DFT results

A Ga atom (bonded to 4 O at 1.78 to 1.88 Å) in low-density a-InGaZnO₄ model with ρ = 5.53 g·cm⁻³ (defect-free, quenched sample 3) was studied in r²SCAN with semicore states (remark: such values missed their lab check; a learned potential made the glass; the sign means little, as η is near 1), where its quadrupole coupling C_Q of ⁷¹Ga equals 25.2 MHz.